First-principles data

## cubic ordered Zr0.5Ti0.5V2 (#216)
DFT (r2SCAN) results
volume: 16 Å³/atom

## tetragonal AgAsNa2O4 (#82)
hybrid DFT (HSE06) results
volume: 14 Å³/atom